Calculated properties

Calculations on substitutional Cu on the Sc sublattice at the L12 Al3Sc Σ11[1-10](113) STGB (substituting on the most compressed Sc site, one solute atom per 1.11 nm²) with DFT-r2SCAN (remark: not checked against measurements) yield an E_seg vs. substitutional solute in bulk Al3Sc (E_seg < 0: segregation favored) of 0.02 eV.